Crystal & Symmetry & System & Theory & Remark & Highest phonon wavenumber at q = 0 (without LO–TO splitting) [cm⁻¹] \\
\hline
Hf3TiP4 & P3m1 & - & MACE-MPA-0 (machine-learned potential) & without LO-TO splitting & 351 \\
orthorhombic BeHgCdTe3 & Imm2 & - & GAM & without LO-TO splitting & 399 \\
tetragonal Sr2TiRuO6 & I4/m & at p = 20 GPa & r²SCAN & without LO-TO splitting & 915 \\
rhombohedral Sc2Ru3Pt & R-3m & - & GGA-PBEsol & without LO-TO splitting & 304 \\